cubic CoFeWSi (space group F-43m), on the lattice of NbFeCoSi by DFT-PBEsol -> net magnetic moment 0.62 μB/atom
cubic AlPtRhMn (space group F-43m) by rSCAN -> net magnetic moment 1.23 μB/atom